compound & space group & theory & remark & mixing energy relative to In$_4$GaP$_5$ and In$_4$GaSb$_5$ in the Imm2 structure [meV atom⁻¹] \\
\hline
GaIn$_4$P$_2$Sb$_3$ & Imm2, No. 44 & PBE+D3(BJ) & doubtful: it includes the strain energy of another functional's geometry & 25.52 \\